DFT results

| Crystal | Case | Functional | Remark | Lower limit of log10 of the uptake-rate ratio Cu(111)/SiO2 at 150 °C | Upper limit of log10 of the uptake rate on Cu(111) over that on SiO2 at 150 °C |
|---|---|---|---|---|---|
| clean Cu(111) vs. amorphous SiO2 with 4.1 OH/nm² | initial uptake of HfCl4 after the inhibitor acetic acid (100 Pa; a full layer wherever it stays), precursor at 10 Pa | transition-state theory on optB88-vdW//r2SCAN+rVV10 (no better than guessing on published processes) | r2SCAN+rVV10 missed its lab check on sticking probabilities; first steps on ideal surfaces, not a film's selectivity; one patch of a glass that a learned potential made; the limits are for a further step that takes 1 s or no time; the slab has a lower form; this approach missed its lab check on selectivity; uptake on Cu(111) is rough; uptake on SiO2 may be too low | 0.0 | 2.3 |